Task: estimate the rev-vdW-DF2 result for Fe5 cluster on defective freestanding 1L-MoS₂, with 1 of every 16 top-face S atoms missing (most stable cluster geometry obtained, surface reaction not included) (remark: the same calculation in r2SCAN+rVV10 missed its lab check).
Answer: energy per atom relative to the bulk metal 1.44 eV and binding energy per atom against free atoms (positive if bound) 3.60 eV

Q: What does HSE06 hybrid DFT give for an O vacancy with added 2 H near the interface of SiO2 on Si(001) (model 3) (0.3 Å into the Si from interface 1) (remark: one site in one model; a metastable level; this method missed its lab check)?
A: The transition level above valence band of Si (+2/+1) is 0.21 eV.

Task: estimate the HSE06 on r²SCAN geometries result for an extra Co atom in amorphous AlN (charge +2, Fermi level at mid-gap, mean over cells' lowest sites) (remark: not checked against measurements; a learned potential made the glass).
Answer: solution energy (against a free Co atom) -1.84 eV

Task: estimate the r²SCAN+rVV10 result for rock salt Al0.67Sc0.33N with Zn on 8.33% of the cation sites and Hf on 8.33% of the cation sites (stress-free, one quasi-random Al24Sc16Hf4Zn4N48 cell).
Answer: effective coordination number of Al 5.8, mean bond length of Al 2.082 Å, effective coordination number of Sc 5.8, mean bond length of Sc 2.178 Å, effective coordination number of Zn 5.7 and mean bond length of Zn 2.199 Å

Task: estimate the r²SCAN on PBEsol geometries result for a random distribution of Cu on the W sublattice of W (tungsten) in No. 229 (c = 3.0/100 per lattice site).
Answer: density of states at the Fermi level 0.44 states/(eV atom)

Task: estimate the r²SCAN + harmonic transition-state theory result for a near-interface As dangling bond back-bonded to one Al, one Ga and one In in Al2O3/As-terminated In0.5Ga0.5As(001) (1.1 Å into the In0.5Ga0.5As from interface 1, the upper As-terminated (001) face of In0.5Ga0.5As against Al2O3, total charge 0, reaction: As-H + H2O → As-OH + H2) (remark: one path at one site in one model; an end point may not be fully relaxed; may include a change elsewhere in the stack; more than one step, with one saddle converged; only H's modes are counted, with one too many at the saddle; no tunnelling; not checked against measurements).
Answer: kinetic isotope effect on the forward rate, hydrogen over deuterium (at 125 °C) 1.1 and kinetic isotope effect on the forward rate, hydrogen over deuterium (at 400 °C) 1.0

Task: estimate the PBEsol on rescaled r²SCAN geometries result for the substitutional In-Ni pair (both on Ag sites) in Ag (silver) in No. 225 (supercell, N_sites = 108) (remark: the same calculation in r2SCAN missed its lab check on indium's pairs in Cu and Ag).
Answer: binding energy (of the most stable configuration found, positive if they attract) 0.097 eV

Q: What does rev-vdW-DF2 give for subsurface B interstitial at the Si-terminated NiSi₂(111) surface (B areal density 2.0 nm⁻², energetically preferred site between 2.58 and 5.16 Å deep)?
A: The vibrational frequency of B in the fixed host (lowest of three modes) is 323 cm⁻¹, the vibrational frequency of B in the fixed host (middle of three modes) is 415 cm⁻¹ and the vibrational frequency of B in the fixed host (highest of three modes) is 770 cm⁻¹.

Q: What does rev-vdW-DF2 give for H₂ adsorbed on the mixed aluminum/rhodium-terminated (110) face of RhAl already covered with 9.9 fluorine atoms per square nanometer (surface cell area 1.01 nm²) (remark: the surface itself rearranges; it may split as it lands; the layer has a lower arrangement that the search missed; the search may have missed a lower arrangement of the layer; may include a further rebuilding of the surface)?
A: The net Bader charge on the adsorbate is 0.01 e, the work function change on adsorption is -0.30 eV and the highest harmonic wavenumber of the adsorbate is 2407 cm-1.

Task: estimate the r²SCAN on HSE06 geometries result for interstitial Mo in wurtzite GaN in P63mc (charge +3, spin 3/2, about Cs symmetry, nucleus: Ga with 4 N at 1.94 to 1.96 Å, 3.89 Å from the atom with the most spin) (remark: the isotropic part lacks core polarization; in a test radical the isotropic part was over 25% off the all-electron value).
Answer: isotropic ⁶⁹Ga hyperfine coupling a 16.5 MHz and axial ⁶⁹Ga hyperfine coupling b (A∥ = a + 2b) 1.62 MHz

Task: estimate the HSE06 ΔSCF result for a Zn atom (bonded to 5 O at 1.99 to 2.19 Å; 1.2 Å from the defect's centre; 0.9 Å into the amorphous InGa3Zn2O8 from the interface) at a Ga vacancy with added H (charge 0; 1.5 Å into the amorphous InGa3Zn2O8 from the interface) in a stack of Al₂O₃ on InGa₃Zn₂O₈ (both amorphous) (remark: atoms' shifts narrowly missed their lab check; one small model of the interface; includes a wider rearrangement of the stack; atoms move off their sites).
Answer: core-level Zn 2p binding-energy shift (relative to the same atom without the defect) -0.24 eV

Q: What does optB88-vdW//rev-vdW-DF2 give for the reaction HI* → H* + I* on Mo(110) precovered with 2.3 (Cp) per nm² (1.75 nm² cell) (remark: the same calculation in rev-vdW-DF2 missed its lab check on clean surfaces' barriers; the clean surface was searched harder than the layer; the saddle is mainly another motion than the bond's breaking; the clean surface's cell may differ in width; the clean surface's value is doubtful)?
A: The energy of the transition state less that on the clean surface, both relative to the gas is 0.00 eV.